Crystal; Symmetry; Theory; Remark; Result
tetragonal Hg2GeTe4; No. 82; r2SCAN; -; minimum optical phonon frequency ω_min at the Γ point (imaginary modes negative) 32.32 cm^-1
triclinic ordered Be2Zn0.5Cd0.5Se3; No. 1; HISS; -; electron effective mass 0.36 m_e
tetragonal AgCuTl2Se4; No. 121; PBEsol; -; Debye temperature from elastic constants 165.9 K
Ge8SnSi; Cm; r2SCAN+rVV10; doubtful: it includes the strain energy of another functional's geometry; alloy formation enthalpy from the C2/m parent compounds Ge4Si and Ge4Sn 8.102 meV per atom